Calculated properties

r²SCAN ΔSCF on r²SCAN+rVV10 geometries run on α-cristobalite SiO2(101) surface with 4.9 single silanol groups per nm², Ga atom (in C6H19GaHfN3O2; bonded to 2 O, and to 2 O of the surface) of the adsorbed product of the step Ga-O-H* + Hf(NMe2)4 → Ga-O-Hf(NMe2)3* + HNMe2 (earlier: GaMe3 binds at O-H and loses Me as CH4, then H2O replaces the grafted group's Me with OH, releasing CH4 (twice)), adsorbate coverage of 0.61 per nm² (remark: not checked against measurements; the product may have lower forms) finished: Ga 2p3/2 XPS chemical shift vs. Ga bonded to 3 C in gas-phase TMGa = 0.57 eV, initial-state part of the Ga 2p3/2 shift (relative to Ga bonded to 3 C in gaseous GaMe3) = 0.72 eV, final-state (screening) part of the Ga 2p3/2 shift (relative to Ga bonded to 3 C in gaseous GaMe3) = -0.15 eV
r2SCAN meta-GGA run on amorphous InGaZnO4 of low density (5.53 g/cm³), O atom (bonded to 1 In, 1 Ga and 1 Zn at 1.83 to 2.12 Å), defect-free, quenched sample 5 (remark: such values missed their lab check; a learned potential made the glass) finished: ¹⁷O quadrupole coupling constant (C_Q) = 5.20 MHz, η_Q = 0.74
r²SCAN+rVV10 run on a free-standing (001) film of 8 cation layers cut from polar orthorhombic (Pca21) HfO2, polar axis c, with 2 H2O taken up on each face per 26 Å² cell, faces named by its polarization as cut (remark: not checked against measurements; the film left that phase as it relaxed, and what it became depends on the search) finished: effective coordination number in cation layer 1, counted from the positively polarized surface = 6.7, effective coordination number in cation layer 2, counted from the positively polarized surface = 6.7, effective coordination number in cation layer 3, counted from the positively polarized surface = 6.7, effective coordination number in cation layer 4, counted from the positively polarized surface = 6.8, effective coordination number in cation layer 5, counted from the positively polarized surface = 6.8, effective coordination number in cation layer 6, counted from the positively polarized surface = 6.8
HSE06-D3(BJ)//r²SCAN+rVV10 run on (111) surface of silicon with every outermost atom terminated by a single hydrogen atom, etch step (*Si)3Si• + CH2F2(g) → (*Si)3SiF + CH2F(g) (the dangling bond taking F from CH2F2), lateral cell size: 1.15 nm² (remark: its k-points omit Γ, so the gap may be too wide) finished: lowest unoccupied energy level of the slab relative to vacuum after the reaction step and removal of any gaseous product = -3.66 eV